{"compound": "orthorhombic Ge3NaSi3", "space_group": "Cmc21", "method": "hybrid DFT (HSE06)", "remark": "doubtful: the cell and its end members may not have kept one structure", "energy of mixing from NaSi6 and NaGe6 in the Cmcm structure [meV/atom]": 21.10}